SrSnAs2O6 (R-3, #148) by r²SCAN => ΔH_f -1.85 eV/atom
BaZrTeO6 (P312, #149) by r²SCAN => ΔH_f -2.53 eV/atom
LaEr2S3F3 (P4/nmm, #129) by r²SCAN => ΔH_f -3.36 eV/atom
SnTe (Pnma) by r²SCAN+rVV10 => ΔH_f -0.27 eV/atom [experimental value: SnTe (cubic, Fm-3m): formation enthalpy = -61.1 kJ/mol]
GdY2Zn3 (P-3m1) by r²SCAN => ΔH_f -0.37 eV/atom
BaNiAs (Pnma, #62) by r²SCAN => ΔH_f -0.88 eV/atom
Ba2Sb (I4/mmm, #139) by r²SCAN+rVV10 => ΔH_f -1.10 eV/atom
Li2ZnIn2O5 (Cm) by r²SCAN => ΔH_f -1.85 eV/atom
NbO2Br (niobium dioxide bromide) (Pnma, #62) by r²SCAN+rVV10 => ΔH_f -2.37 eV/atom
BaSiO3 (barium metasilicate) (P212121, #19) by r²SCAN+rVV10 => ΔH_f -3.27 eV/atom [experimental value: formation enthalpy = -388.7 kcal/mol (298 K)]
Ba2PdAu (Amm2, #38) by r²SCAN => ΔH_f -0.70 eV/atom
BiAsO4 (I41/amd) by r²SCAN => ΔH_f -1.41 eV/atom [experimental value: BiAsO4 (phase not stated): formation enthalpy = -795.21 kJ/mol (298.15 K)]
LaPt2Sn2 (P4/nmm) by r²SCAN => ΔH_f -0.98 eV/atom
LiMgAuSn (F-43m, #216) by r²SCAN => ΔH_f -0.32 eV/atom
Ba2SrH6 (P-62m, #189) by r²SCAN => ΔH_f -0.64 eV/atom
Er2MgNi2 (Cmmm) by GGA-PBEsol => ΔH_f -0.39 eV/atom